Relaxed structures from a DFT study of gaseous Y(OH)(OEt)2; name: diethoxo(hydroxo)yttrium

They can include metastable forms and fragments. An ion may have rearranged or come apart. Learned potentials proposed many of the starting structures.

The neutral form of Y(OH)(OEt)2 (4 C, 11 H, 3 O and 1 Y atoms, singlet), relaxed in ωB97X-D3(BJ):
19
pbc="F F F"
Y 0.445 0.734 -1.558
O 0.776 1.059 -3.545
H 0.922 1.205 -4.477
C 1.997 -2.209 1.006
C 2.692 -1.024 0.345
O 1.809 -0.28 -0.44
H 1.577 -2.885 0.244
H 2.701 -2.786 1.628
H 1.172 -1.861 1.649
H 3.534 -1.39 -0.275
H 3.135 -0.377 1.127
C -2.772 0.76 1.128
C -2.465 1.706 -0.027
O -1.286 1.354 -0.687
H -1.95 0.768 1.862
H -3.702 1.05 1.644
H -2.891 -0.273 0.76
H -2.382 2.741 0.359
H -3.312 1.705 -0.741

The cation of Y(OH)(OEt)2 (4 C, 11 H, 3 O and 1 Y atoms, charge +1, doublet), relaxed in ωB97X-D3(BJ):
19
pbc="F F F"
Y 0.848 1.197 -1.66
O 0.745 -0.21 -3.046
H 0.48 -0.875 -3.684
C 1.197 -1.621 0.452
C 2.401 -0.724 0.627
O 2.412 0.419 -0.119
H 1.112 -1.958 -0.593
H 1.287 -2.512 1.09
H 0.274 -1.091 0.739
H 3.385 -1.223 0.42
H 2.59 -0.397 1.682
C -2.24 0.544 1.003
C -2.004 1.705 0.053
O -0.738 1.603 -0.582
H -1.473 0.522 1.793
H -3.222 0.642 1.49
H -2.226 -0.416 0.461
H -2.041 2.664 0.597
H -2.787 1.734 -0.724

The anion of Y(OH)(OEt)2 (4 C, 11 H, 3 O and 1 Y atoms, charge -1, doublet), relaxed in ωB97X-D3(BJ):
19
pbc="F F F"
Y 0.869 1.502 -1.462
O 0.806 1.067 -3.482
H 0.775 0.858 -4.412
C 1.359 -1.738 1.056
C 2.448 -1.008 0.267
O 1.952 0.075 -0.428
H 0.573 -2.103 0.374
H 1.771 -2.6 1.611
H 0.884 -1.051 1.775
H 2.931 -1.735 -0.425
H 3.245 -0.689 0.975
C -2.187 0.418 1.101
C -2.255 1.431 -0.045
O -1.032 1.614 -0.653
H -1.467 0.757 1.864
H -3.173 0.283 1.581
H -1.841 -0.56 0.727
H -2.642 2.394 0.356
H -3.016 1.082 -0.78

The neutral form of Y(OH)(OEt) (2 C, 6 H, 2 O and 1 Y atoms, doublet), relaxed in ωB97X-D3(BJ):
11
pbc="F F F"
Y -0.098 -1.672 1.943
O 0.504 -3.207 0.8
H 0.798 -3.794 0.108
C -0.004 0.927 -1.101
C -0.297 1.292 0.347
O -0.275 0.163 1.175
H -0.024 1.816 -1.738
H 0.982 0.463 -1.185
H -0.75 0.219 -1.473
H 0.444 2.019 0.705
H -1.281 1.774 0.418

The cation of Y(OH)(OEt) (2 C, 6 H, 2 O and 1 Y atoms, charge +1, singlet), relaxed in ωB97X-D3(BJ):
11
pbc="F F F"
Y -0.29 -1.772 1.823
O 0.555 -3.064 0.626
H 0.993 -3.514 -0.098
C 0.028 0.916 -1.037
C -0.337 1.238 0.397
O -0.411 0.046 1.184
H 0.085 1.835 -1.625
H 1.001 0.419 -1.089
H -0.725 0.268 -1.494
H 0.409 1.893 0.857
H -1.308 1.736 0.457

The anion of Y(OH)(OEt) (2 C, 6 H, 2 O and 1 Y atoms, charge -1, singlet), relaxed in ωB97X-D3(BJ):
11
pbc="F F F"
Y -0.026 -1.693 1.976
O 0.382 -3.179 0.638
H 0.571 -3.799 -0.059
C -0.018 0.908 -1.068
C -0.214 1.301 0.395
O -0.184 0.202 1.234
H -0.043 1.788 -1.722
H 0.942 0.401 -1.194
H -0.806 0.216 -1.378
H 0.571 2.021 0.681
H -1.175 1.833 0.498
